ScAgMo2O8 (space group P-3m1) | HSE | calculated Eg: 4.80 eV
ZnBi2Se4 (space group R3m) | r2SCAN+rVV10 (remark: doubtful: it includes the strain energy of another functional's geometry) | formation energy: -0.36 eV atom⁻¹
In6Au3Pd (space group P3m1, No. 156) | MACE-MPA-0 (machine-learned potential) | GH: 14.35 GPa | Hill-averaged Young's modulus: 39.77 GPa | elastic stiffness constant C11: 71.14 GPa | elastic stiffness constant C12: 50.48 GPa | elastic stiffness constant C13: 47.89 GPa | elastic stiffness constant C33: 89.89 GPa
Sr2AlTaO6 (space group P4/mmm), started as P4/mmm (form 2) | RS-DDH | calculated direct gap Eg,dir: 3.587 eV
IrFe3Sc2 (space group R-3m, No. 166), spins up-up-down | HSE | magnetic moment per atom: 0.28 μB/atom
BiLuBa2O6 (space group R-3, No. 148) | SCAN | atomic volume: 15.5 Å³ per atom
Pb5SSe4 (space group C2/m, No. 12), +1% biaxial strain in the (001) plane | HSE | distance from S to its farthest first-shell neighbor: 3.035 Å | lattice strain Δd/d0 of the (001) planes: -0.666 %
Pt3C (space group P6322) | vdW-DF2 | calculated Eg: 0.00 eV
C14H8N2 (space group P21, No. 4), at 1.5 GPa | r2SCAN+rVV10 (remark: doubtful: this method may have relaxed the cell to another structure than the given one) | mh* (harmonic average over directions): 2.134 m₀
silicon(IV) fluoride (space group C2/c, No. 15), -1% biaxial strain in the (001) plane | r2SCAN+D3(BJ) | elastic strain energy: 0.222 meV/atom | average in-plane stress (tensile positive): -0.262 GPa
CrAgLiO4 (space group I-4, No. 82), +3.6% uniaxial strain along [001] | RS-DDH | calculated Eg: 4.07 eV
NiMgGe2 (space group Cmcm, No. 63) | GGA-PBEsol (remark: without LO-TO splitting) | maximum zone-center phonon frequency (no LO-TO splitting): 302 cm^-1
BiTi2Sc2Sb (space group Cmcm, No. 63) | r²SCAN | ρ: 6.645 g cm⁻³ | ⟨dNN⟩: 2.911 Å | a-axis lattice constant: 5.760 Å | length of lattice vector b: 15.55 Å | c-axis lattice parameter: 5.761 Å
CuCoAgIr (space group P3m1, No. 156), on the lattice of IrRhCoCu | r²SCAN | magnetic moment per atom: 0.64 μB/atom
NaGaCr2O8 (space group C2/m) | HSE | formation energy: -1.63 eV atom⁻¹
C6Cl4O2 (space group P21/c) | HLE16 | calculated direct gap Eg,dir: 1.680 eV
K2LiScBr6 (space group P4/mcc) | GGA-PBEsol | formation energy: -1.81 eV atom⁻¹
lead orthogermanate (space group I4/mmm, No. 139) | r²SCAN | electron effective mass: 0.28 m₀
indium monobromide (space group Cmcm, No. 63), -3% biaxial strain in the (010) plane | PET-OMAD-S+D3(BJ) (machine-learned potential) | elastic strain energy: 8.159 meV/atom | average in-plane stress (tensile positive): -1.557 GPa
W4S4Te3Se (space group Cm, No. 8), -2.4% uniaxial strain along [010] | PET-MAD-S 1.6+D3(BJ) (machine-learned potential) | elastic strain energy: 6.807 meV/atom | applied uniaxial stress (σ > 0 for tension): -4.444 GPa
bismuth selenide bromide (space group P63mc, No. 186) | vdW-DF3-opt2 | atomic volume: 31.4 Å³ per atom
CuRu3Y2 (space group R-3m, No. 166) | r²SCAN | atomic volume: 17.3 Å³ per atom
Cd3Zn2S5 (space group I-4m2) | GGA-PBEsol | strong-absorption onset (α = 10 μm⁻¹): 2.874 eV | optical reflectivity at a wavelength of 589 nm: 21.53 % | real refractive index (589 nm): 2.707 | extinction coefficient κ (λ = 589 nm): 0.238 | real refractive index (193 nm): 2.039 | extinction coefficient κ (λ = 193 nm): 1.928
tetracobalt nitride (space group Pm-3m, No. 221) | r2SCAN+SOC | calculated Eg: 0.00 eV